Simulation summary

r2SCAN gives LiS<sub>3</sub>SbSr (No. 14) a compression modulus of 31 GPa.

r2SCAN predicts that B<sub>3</sub>CaGaO<sub>7</sub> (No. 67) has a compression modulus of 193 GPa.